DFT results

AlH(CH3)F* on Al-terminated Al3Ta(110); detailed balance with unit sticking on optB88-vdW//rev-vdW-DF2 (remark: the same calculation in rev-vdW-DF2 missed its lab check on binding energies); log10 k_des (s⁻¹) at 200 °C: -2.6; log10 k_des (s⁻¹) at 300 °C: 0.9; log10 k_des (s⁻¹) at 400 °C: 3.4
BHBr2_ads on tungsten (110); detailed balance with unit sticking on RPBE//rev-vdW-DF2 (remark: the same calculation in rev-vdW-DF2 missed its lab check on binding energies; some starts fell apart, so it may be short-lived); log10 k_des (s⁻¹) at 200 °C: -1.4; log10 k_des (s⁻¹) at 300 °C: 1.8; log10 k_des (s⁻¹) at 400 °C: 4.0
SiI2 adsorbed on Ru/Si-terminated CsCl-type RuSi(110); detailed balance with unit sticking on RPBE//rev-vdW-DF2 (remark: the same calculation in rev-vdW-DF2 missed its lab check on binding energies; some starts fell apart, so it may be short-lived); log10 k_des (s⁻¹) at 200 °C: 2.5; log10 k_des (s⁻¹) at 300 °C: 5.0; log10 k_des (s⁻¹) at 400 °C: 6.7
HCHO on N/Ti-terminated TiN(100); detailed balance with unit sticking on r2SCAN+rVV10//rev-vdW-DF2 (remark: the same calculation in rev-vdW-DF2 missed its lab check on binding energies); log10 k_des (s⁻¹) at 200 °C: 0.1; log10 k_des (s⁻¹) at 300 °C: 3.0; log10 k_des (s⁻¹) at 400 °C: 5.1
BH3_ads on molybdenum (110); detailed balance with unit sticking on RPBE//rev-vdW-DF2 (remark: the same calculation in rev-vdW-DF2 missed its lab check on binding energies); log10 k_des (s⁻¹) at 200 °C: -8.8; log10 k_des (s⁻¹) at 300 °C: -4.4; log10 k_des (s⁻¹) at 400 °C: -1.3
MoOCl adsorbate on the mixed molybdenum/nitrogen termination of beta-Mo2N(001); detailed balance with unit sticking on rev-vdW-DF2 (remark: this method missed its lab check on binding energies); log10 k_des (s⁻¹) at 200 °C: -43.6; log10 k_des (s⁻¹) at 300 °C: -32.7; log10 k_des (s⁻¹) at 400 °C: -25.1
CH2CNH on δ-Ni2Si(100), Ni-terminated, in the b < a < c axis setting; detailed balance with unit sticking on rev-vdW-DF2 (remark: this method missed its lab check on binding energies); log10 k_des (s⁻¹) at 200 °C: -3.0; log10 k_des (s⁻¹) at 300 °C: 0.6; log10 k_des (s⁻¹) at 400 °C: 3.1
Al(CH3CH(CH2)CH3)Cl2 adsorbed on Al/Ir-terminated IrAl(110); detailed balance with unit sticking on RPBE//rev-vdW-DF2 (remark: the same calculation in rev-vdW-DF2 missed its lab check on binding energies); log10 k_des (s⁻¹) at 200 °C: 10.6; log10 k_des (s⁻¹) at 300 °C: 11.9; log10 k_des (s⁻¹) at 400 °C: 12.8
Al(C2H5)F2* on Al-terminated Al3Ti(110); detailed balance with unit sticking on r2SCAN+rVV10//rev-vdW-DF2 (remark: the same calculation in rev-vdW-DF2 missed its lab check on binding energies); log10 k_des (s⁻¹) at 200 °C: -4.7; log10 k_des (s⁻¹) at 300 °C: -0.7; log10 k_des (s⁻¹) at 400 °C: 2.0
Sc(Me-amd)Cp2 adsorbed on Al/Sc-terminated Al3Sc(111), Me-amd: N,N'-dimethylacetamidinate; detailed balance with unit sticking on r2SCAN+rVV10//rev-vdW-DF2 (remark: the same calculation in rev-vdW-DF2 missed its lab check on binding energies); log10 k_des (s⁻¹) at 200 °C: 6.3; log10 k_des (s⁻¹) at 300 °C: 8.5; log10 k_des (s⁻¹) at 400 °C: 10.0
HN(CH3)2 on Co/Si-terminated CoSi2(110); detailed balance with unit sticking on rev-vdW-DF2 (remark: this method missed its lab check on binding energies); log10 k_des (s⁻¹) at 200 °C: 5.0; log10 k_des (s⁻¹) at 300 °C: 7.1; log10 k_des (s⁻¹) at 400 °C: 8.5
Hdmap adsorbed on Ni/Si-terminated NiSi(010) (axes b < a < c), Hdmap: 1-dimethylamino-2-propanol; detailed balance with unit sticking on r2SCAN+rVV10//rev-vdW-DF2 (remark: the same calculation in rev-vdW-DF2 missed its lab check on binding energies); log10 k_des (s⁻¹) at 200 °C: 1.6; log10 k_des (s⁻¹) at 300 °C: 4.5; log10 k_des (s⁻¹) at 400 °C: 6.6
AlFI2 on Al/Ni-terminated NiAl(110); detailed balance with unit sticking on optB88-vdW//rev-vdW-DF2 (remark: the same calculation in rev-vdW-DF2 missed its lab check on binding energies; a bond is so stretched that an adsorbate may be little more than its pieces; some starts fell apart, so it may be short-lived); log10 k_des (s⁻¹) at 200 °C: -4.3; log10 k_des (s⁻¹) at 300 °C: -0.6; log10 k_des (s⁻¹) at 400 °C: 2.0
Al(C2H5)2(hfac) adsorbed on Al-terminated θ-CuAl2(001), hfac: hexafluoroacetylacetonate; detailed balance with unit sticking on rev-vdW-DF2 (remark: this method missed its lab check on binding energies); log10 k_des (s⁻¹) at 200 °C: -6.8; log10 k_des (s⁻¹) at 300 °C: -2.1; log10 k_des (s⁻¹) at 400 °C: 1.2
CoI2 adsorbed on Co(0001); detailed balance with unit sticking on r2SCAN+rVV10//rev-vdW-DF2 (remark: the same calculation in rev-vdW-DF2 missed its lab check on binding energies); log10 k_des (s⁻¹) at 200 °C: -26.1; log10 k_des (s⁻¹) at 300 °C: -18.5; log10 k_des (s⁻¹) at 400 °C: -13.3
adsorbed MoO2I on Si-terminated tetragonal MoSi2(112); detailed balance with unit sticking on rev-vdW-DF2 (remark: this method missed its lab check on binding energies; the surface itself rearranges); log10 k_des (s⁻¹) at 200 °C: -33.8; log10 k_des (s⁻¹) at 300 °C: -24.6; log10 k_des (s⁻¹) at 400 °C: -18.2
CH3CH2CH2CH3 on Co/Si-terminated CoSi(100); detailed balance with unit sticking on optB88-vdW//rev-vdW-DF2 (remark: the same calculation in rev-vdW-DF2 missed its lab check on binding energies); log10 k_des (s⁻¹) at 200 °C: 9.2; log10 k_des (s⁻¹) at 300 °C: 10.3; log10 k_des (s⁻¹) at 400 °C: 11.1
AlBrCl2 adsorbed on Al-terminated γ-TiAl(110); detailed balance with unit sticking on RPBE//rev-vdW-DF2 (remark: the same calculation in rev-vdW-DF2 missed its lab check on binding energies); log10 k_des (s⁻¹) at 200 °C: 4.8; log10 k_des (s⁻¹) at 300 °C: 6.9; log10 k_des (s⁻¹) at 400 °C: 8.3
Ru(dmbd)(CO)3 adsorbed on Al-terminated RuAl(100), dmbd: 2,3-dimethylbutadiene; detailed balance with unit sticking on rev-vdW-DF2 (remark: this method missed its lab check on binding energies); log10 k_des (s⁻¹) at 200 °C: 6.3; log10 k_des (s⁻¹) at 300 °C: 8.6; log10 k_des (s⁻¹) at 400 °C: 10.2
O2_ads on ruthenium (0001); detailed balance with unit sticking on r2SCAN+rVV10//rev-vdW-DF2 (remark: the same calculation in rev-vdW-DF2 missed its lab check on binding energies; some starts fell apart, so it may be short-lived); log10 k_des (s⁻¹) at 200 °C: 7.7; log10 k_des (s⁻¹) at 300 °C: 9.1; log10 k_des (s⁻¹) at 400 °C: 10.1
CH3C(CH3)NH* on Si-terminated Mo3Si(110); detailed balance with unit sticking on optB88-vdW//rev-vdW-DF2 (remark: the same calculation in rev-vdW-DF2 missed its lab check on binding energies); log10 k_des (s⁻¹) at 200 °C: 4.7; log10 k_des (s⁻¹) at 300 °C: 7.1; log10 k_des (s⁻¹) at 400 °C: 8.8
NbI3* on Si-terminated NbSi2(10-12); detailed balance with unit sticking on RPBE//rev-vdW-DF2 (remark: the same calculation in rev-vdW-DF2 missed its lab check on binding energies; the surface itself rearranges); log10 k_des (s⁻¹) at 200 °C: -16.6; log10 k_des (s⁻¹) at 300 °C: -10.4; log10 k_des (s⁻¹) at 400 °C: -6.1
SiClF3 on the silicon-terminated IrSi(011) surface, Miller index referred to axes b < a < c; detailed balance with unit sticking on rev-vdW-DF2 (remark: this method missed its lab check on binding energies); log10 k_des (s⁻¹) at 200 °C: 12.9; log10 k_des (s⁻¹) at 300 °C: 13.3; log10 k_des (s⁻¹) at 400 °C: 13.5
CH3CH2CHCH2 adsorbed on Ir(211); detailed balance with unit sticking on r2SCAN+rVV10//rev-vdW-DF2 (remark: the same calculation in rev-vdW-DF2 missed its lab check on binding energies); log10 k_des (s⁻¹) at 200 °C: -8.1; log10 k_des (s⁻¹) at 300 °C: -3.6; log10 k_des (s⁻¹) at 400 °C: -0.5
SiF3CH3* on Si-terminated NiSi2(111); detailed balance with unit sticking on rev-vdW-DF2 (remark: this method missed its lab check on binding energies); log10 k_des (s⁻¹) at 200 °C: 13.1; log10 k_des (s⁻¹) at 300 °C: 13.4; log10 k_des (s⁻¹) at 400 °C: 13.6
cyclo[CH2CH2CH2CH2CH2] adsorbed on N-terminated ε-TaN(10-11); detailed balance with unit sticking on optB88-vdW//rev-vdW-DF2 (remark: the same calculation in rev-vdW-DF2 missed its lab check on binding energies); log10 k_des (s⁻¹) at 200 °C: 7.8; log10 k_des (s⁻¹) at 300 °C: 9.2; log10 k_des (s⁻¹) at 400 °C: 10.2
HBr on the Si-terminated C49-TiSi2(021) surface (a < c < b); detailed balance with unit sticking on optB88-vdW//rev-vdW-DF2 (remark: the same calculation in rev-vdW-DF2 missed its lab check on binding energies; some starts fell apart, so it may be short-lived); log10 k_des (s⁻¹) at 200 °C: 11.6; log10 k_des (s⁻¹) at 300 °C: 12.0; log10 k_des (s⁻¹) at 400 °C: 12.3
adsorbed SiHCl3 on Si-terminated tetragonal WSi2(112); detailed balance with unit sticking on rev-vdW-DF2 (remark: this method missed its lab check on binding energies); log10 k_des (s⁻¹) at 200 °C: 12.3; log10 k_des (s⁻¹) at 300 °C: 12.8; log10 k_des (s⁻¹) at 400 °C: 13.2
C6H6_ads on rhodium (111); detailed balance with unit sticking on rev-vdW-DF2 (remark: this method missed its lab check on binding energies; some starts fell apart, so it may be short-lived); log10 k_des (s⁻¹) at 200 °C: -7.8; log10 k_des (s⁻¹) at 300 °C: -3.4; log10 k_des (s⁻¹) at 400 °C: -0.4
C2H4 adsorbed on the ScSi (010) face terminated by scandium and silicon (c axis shortest, b axis longest); detailed balance with unit sticking on rev-vdW-DF2 (remark: this method missed its lab check on binding energies); log10 k_des (s⁻¹) at 200 °C: 6.4; log10 k_des (s⁻¹) at 300 °C: 8.1; log10 k_des (s⁻¹) at 400 °C: 9.2
surface species Al(C2H5)2(pentane-2,4-dionato) on aluminum/rhodium-terminated RhAl(110), acac: acetylacetonate; detailed balance with unit sticking on rev-vdW-DF2 (remark: this method missed its lab check on binding energies); log10 k_des (s⁻¹) at 200 °C: 3.5; log10 k_des (s⁻¹) at 300 °C: 6.6; log10 k_des (s⁻¹) at 400 °C: 8.8
F adatom on Si/Ti-terminated Ti5Si3(0001); detailed balance with unit sticking on optB88-vdW//rev-vdW-DF2 (remark: the same calculation in rev-vdW-DF2 missed its lab check on binding energies; the program warned about an electronic state); log10 k_des (s⁻¹) at 200 °C: -53.4; log10 k_des (s⁻¹) at 300 °C: -41.5; log10 k_des (s⁻¹) at 400 °C: -33.1